DFT results

crystal & symmetry & case & method & remark & result \\
\hline
Si4Ge3Sn & Cm & -3% biaxial strain in the (001) plane & PBEsol & without LO-TO splitting & highest Γ-point phonon frequency 503 cm^-1 \\
AlIn3As2Sb2 & No. 156 & under uniaxial strain of +2% in the [0001] direction & r2SCAN & - & strain energy per atom 3.594 meV per atom; σ (uniaxial, tension positive) 1.910 GPa \\
InKO2 & No. 166 & - & HSE06 & - & calculated Eg (direct) 3.874 eV \\
NaSnS2 & R-3m & - & HSE06 & - & heat of formation -0.70 eV per atom \\